DFT results

Calculations on a (010) slab of scandium zirconium germanide (ScZrGe$_{4}$) (space group Amm2, No. 38) (d$_{slab}$ = 7.6 Å) with DFT (r2SCAN) yield a mean distance to the nearest neighbour of 2.617 Å, a distance between the film's outermost nuclei of 6.507 Å and a shortest distance between two atoms of 2.432 Å.
With DFT-PBEsol, we obtain for a thin film exposing the (10-10) face of IrPt$_{2}$ intermetallic (film thickness ~12 Å, {211}-oriented with respect to the parent cubic axes, Pd in place of the outermost Pt) a mean distance to the nearest neighbour of 2.667 Å, a height between the outermost atoms of 10.99 Å and a distance from a replaced site to the nearest atom of the rest of the film of 2.667 Å.
Calculations on a (001) slab of titanium copper boride (TiCuB) (space group Cmcm, No. 63) (d$_{slab}$ = 6.0 Å) with DFT (r2SCAN) yield a mean distance to the nearest neighbour of 2.066 Å, a distance between the film's outermost nuclei of 4.564 Å and a shortest distance between two atoms of 1.722 Å.
With DFT-PBEsol, we obtain for a (001) slab of pyrite palladium dinitride (space group Pa-3, No. 205) (d$_{slab}$ = 7.3 Å) a mean distance to the nearest neighbour of 1.495 Å, a distance between the film's outermost nuclei of 5.984 Å and a shortest distance between two atoms of 1.221 Å.
With DFT (r2SCAN), we obtain for a (100) slab of Fe$_{7}$Co intermetallic (space group I4/mmm, No. 139) (d$_{slab}$ = 9.9 Å) a mean distance to the nearest neighbour of 2.434 Å, a distance between the film's outermost nuclei of 8.176 Å and a shortest distance between two atoms of 2.373 Å.
Calculations on a thin film exposing the (11-20) face of PdNi intermetallic (thickness ~8 Å, Fe replacing the outermost Pd atoms) with DFT-PBEsol yield a mean distance to the nearest neighbour of 2.386 Å, a height between the outermost atoms of 6.287 Å and a distance from a replaced site to the nearest atom of the rest of the film of 2.334 Å.
Calculations on a (110) slab of Rh$_{2}$NiSn intermetallic (space group Fm-3m, No. 225) (d$_{slab}$ = 6.5 Å) with DFT-PBEsol yield a mean distance to the nearest neighbour of 2.581 Å, a distance between the film's outermost nuclei of 4.737 Å and a shortest distance between two atoms of 2.547 Å.
With DFT (r2SCAN), we obtain for a (100) slab of Nb$_{6}$VPt intermetallic (space group I4/mmm, No. 139) (d$_{slab}$ = 11.4 Å) a mean distance to the nearest neighbour of 2.721 Å, a distance between the film's outermost nuclei of 9.190 Å and a shortest distance between two atoms of 2.656 Å.
With DFT (r2SCAN), we obtain for the (100) surface of Hf2Ni2Au (space group P4/mbm) (3.5 Å film) a mean distance to the nearest neighbour of 2.570 Å, a distance between the film's outermost nuclei of 2.054 Å and a shortest distance between two atoms of 2.504 Å.
Calculations on a (110) slab of CuBO$_{2}$ (space group I-42d, No. 122) (d$_{slab}$ = 12.2 Å) with hybrid DFT (HSE06) yield a mean distance to the nearest neighbour of 1.600 Å, a distance between the film's outermost nuclei of 11.54 Å and a shortest distance between two atoms of 1.329 Å.
Calculations on the (100) surface of Ag2Al (space group C2/m) (19.8 Å film) with DFT (r2SCAN) yield a mean distance to the nearest neighbour of 2.748 Å, a distance between the film's outermost nuclei of 18.91 Å and a shortest distance between two atoms of 2.653 Å.
With DFT-PBEsol, we obtain for a (100) slab of uranium nitride chloride (UNCl) (space group P4/nmm, No. 129) (d$_{slab}$ = 3.8 Å) a mean distance to the nearest neighbour of 2.414 Å, a distance between the film's outermost nuclei of 2.941 Å and a shortest distance between two atoms of 2.172 Å.
Calculations on the (010) surface of RbNbS3 (space group Cmc21) (18.2 Å film) with DFT-PBEsol yield a mean distance to the nearest neighbour of 2.532 Å, a distance between the film's outermost nuclei of 16.30 Å and a shortest distance between two atoms of 2.242 Å.
With hybrid DFT (HSE06), we obtain for the (001) surface of CsNaZnS2 (space group C2/c) (8.2 Å film) a mean distance to the nearest neighbour of 2.608 Å, a distance between the film's outermost nuclei of 7.159 Å and a shortest distance between two atoms of 2.186 Å.
Calculations on the (001) surface of ScHfZr2 (space group Pnma) (19.2 Å film) with DFT (r2SCAN) yield a mean distance to the nearest neighbour of 3.112 Å, a distance between the film's outermost nuclei of 17.74 Å and a shortest distance between two atoms of 3.027 Å.
With hybrid DFT (HSE06), we obtain for a (010) slab of lead tin telluride (PbSn$_{2}$Te$_{3}$) (space group Immm, No. 71) (d$_{slab}$ = 6.3 Å) a mean distance to the nearest neighbour of 2.928 Å, a distance between the film's outermost nuclei of 3.187 Å and a shortest distance between two atoms of 2.901 Å.